Calculated properties

We ran GGA-PBEsol on SiGe2N4 in #122 (-0.5% biaxial strain in the (001) plane) and found that its E(ε) − E(0) is 0.519 meV atom⁻¹ and its half-trace of the in-plane stress tensor (compression negative) is -1.408 GPa. When perovskite cesium cadmium fluoride (+3% biaxial strain in the (111) plane) is calculated with DFT-LDA, the E(ε) − E(0) is 9.172 meV atom⁻¹ and the half-trace of the in-plane stress tensor (compression negative) is 2.853 GPa. When Cd2SSe in #8 (+1.5% shear strain between [100] and [010]) is calculated with Stillinger-Weber (force field), the E(ε) − E(0) is 0.622 meV atom⁻¹ and the shear stress σ_s is 0.506 GPa. We ran r²SCAN on iron trigallide (FeGa3) in #136 (+2.4% biaxial strain in the (001) plane, other dimensions held) and found that its E(ε) − E(0) is 14.78 meV atom⁻¹ and its half-trace of the in-plane stress tensor (compression negative) is 6.192 GPa.